Au1 Ca2 N1 in #166
functional: MACE-MPA-0 (machine-learned potential)
G_VRH: 26.64 GPa
E_VRH: 68.88 GPa
stiffness matrix element C11: 87.10 GPa
stiffness matrix element C12: 37.24 GPa
stiffness matrix element C13: 37.41 GPa
stiffness matrix element C33: 100.8 GPa

orthorhombic SiS2 in #72
functional: LDA
remark: doubtful: it relaxed to a cell whose proportions differ from the given one's by over 8%
formation enthalpy: -0.72 eV/atom
observed: formation enthalpy = -250.6 kJ/mol (298 K)

PtRh3 in P4/mmm, on the lattice of PtAu3
functional: PBEsol+SOC
calculated bandgap energy: 0.00 eV

I5 In2 Tl3 in #12
functional: PET-MAD-S 1.6 (machine-learned potential)
incompressibility: 15 GPa

Hf1 S1 Se1 in #156, at a pressure of 1 GPa
functional: rVV10
V/N: 23.6 Å³/atom

Ag1 Ru3 Ti4 in #47
functional: PET-OMat-S (machine-learned potential)
lowest ω_opt(Γ) (< 0 if imaginary): 65.45 cm^-1

Cd2 Hg4 S1 Se2 Te3 in #1
functional: r²SCAN
density: 7.010 g/cm³
avg. NN distance rNN: 2.666 Å
lattice parameter a: 7.327 Å
b lattice parameter: 7.717 Å
unit-cell parameter c: 7.728 Å
average nearest-neighbor distance around S (CN = 4): 2.589 Å

InGa3P2Bi2 in P-4m2
functional: PET-OMAD-S (machine-learned potential)
G_VRH: 17.00 GPa
E_VRH: 46.10 GPa
stiffness matrix element C11: 72.53 GPa
stiffness matrix element C12: 40.79 GPa
stiffness matrix element C13: 45.20 GPa
stiffness matrix element C33: 72.50 GPa

Br1 I2 La1 in #63
functional: r2SCAN+D4
orientationally averaged effective hole mass (harmonic average): 0.714 m_e

MgRuAgSi in F-43m
functional: LDA
D(E) averaged from about 0.2 eV below to about 0.2 eV above EF: 0.497 states/eV per atom
mean magnitude of the group velocity on the Fermi surface: 5.977 10⁵ m/s

Cu1 Ni2 Sr2 in #71
functional: BEEF-vdW
formation enthalpy: -0.08 eV/atom

MgRhNi2C in P4/mmm
functional: GGA-PBEsol
lowest ω_opt(Γ) (< 0 if imaginary): 129.9 cm^-1

Cu1 Ge1 Zr1 in #189
functional: MACE-MPA-0 (machine-learned potential)
V/N: 16.4 Å³/atom

Li1 N1 O1 Zr1 in #187
functional: LDA
remark: without LO-TO splitting
highest Γ-point phonon frequency: 591 cm^-1

As2 Ca1 Fe2 in #164
functional: GGA-PBEsol
remark: not the ground state
formation enthalpy: -0.44 eV/atom

SrCaSn3O8 in Cm
functional: mBEEF
conduction-band effective mass: 0.39 m_e